DFT results

- buckled-dimer Si0.5Ge0.5(100)p(2×2) surface without adsorbates, S atom (bonded to 2 H, and to Si of the surface) of intact adsorbed H2S, coverage 0.82 per nm²: r²SCAN+rVV10 (remark: one random arrangement of the alloy; at best metastable, as a reacted form is lower) min. S-H bond distance 1.36 Å, d_max(S–H) 1.38 Å, bond length between adsorbate S and surface Si 2.37 Å, height h above the top non-H atom of the adsorbate-free slab 1.4 Å